{"compound": "CoIr₇", "space_group": "I4/mmm, #139", "method": "r2SCAN", "density of states within about 0.4 eV of the Fermi level [states/eV per atom]": 0.935, "shear modulus (Hill average) [GPa]": 216.8, "Young's modulus (Hill average) [GPa]": 538.6, "largest spin moment on one atom [μB]": 2.167, "Poisson's ratio (Hill average)": 0.242, "longitudinal speed of sound in a polycrystal [km/s]": 5.516}
{"compound": "W₂SSe₂Te", "space_group": "P3m1, #156", "system": "(0001) in-plane biaxial strain of +0.8%", "method": "r2SCAN+D3(BJ)", "energy relative to the unstrained cell [meV/atom]": 1.907, "mean in-plane stress, positive in tension [GPa]": 1.842}
{"compound": "LiAgCrO4", "space_group": "I-4", "method": "WC", "median energy of the optical transitions [eV]": 5.134}
{"compound": "TiGeSi2O8", "space_group": "P3", "method": "r2SCAN", "remark": "doubtful", "hole mass (harmonic mean over directions) [m_e]": 2.122}